When GaAl3N2P2 (Pm) ([001] axis strained uniaxially by +1.5%) is calculated with MACE-MPA-0 (machine-learned potential), the strain-induced change in total energy is 1.418 meV per atom and the σ (uniaxial, tension positive) is 2.015 GPa. When Ga2AlN2P (Imm2) (+1% biaxial strain parallel to (100)) is calculated with DFT-r2SCAN, the strain-induced change in total energy is 2.803 meV per atom and the mean biaxial stress (tension positive) is 3.330 GPa. When InSbSeTe2 (C2/m) ([010] axis strained by +3%, remaining dimensions unchanged) is calculated with MACE-MPA-0+D3(BJ) (machine-learned potential), the strain-induced change in total energy is 4.947 meV per atom and the σ (uniaxial, tension positive) is 1.743 GPa. We ran PET-OMAD-S (machine-learned potential) on Nb3In (Pm-3n) (-1% biaxial strain in the (110) plane) and found that its strain-induced change in total energy is 1.287 meV per atom and its mean biaxial stress (tension positive) is -1.193 GPa. We ran PET-OMat-S (machine-learned potential) on Al3BP3As (Pmm2) (+1% biaxial strain parallel to (001)) and found that its strain-induced change in total energy is 1.738 meV per atom and its mean biaxial stress (tension positive) is 1.455 GPa. We ran DFT-PBEsol on Cs3RbLi2P2 (Pm) ([100] axis strained by +3%, remaining dimensions unchanged) and found that its strain-induced change in total energy is 2.020 meV per atom and its σ (uniaxial, tension positive) is 0.626 GPa. We ran r²SCAN+SOC on Mg4CuGa (I422) (+1.5% biaxial strain parallel to (100)) (remark: doubtful) and found that its strain-induced change in total energy is 1.179 meV per atom. When 4H-Ag (P63/mmc) (-1.2% uniaxial strain along [11-20]) is calculated with EAM (force field), the strain-induced change in total energy is 0.842 meV per atom and the σ (uniaxial, tension positive) is -1.349 GPa.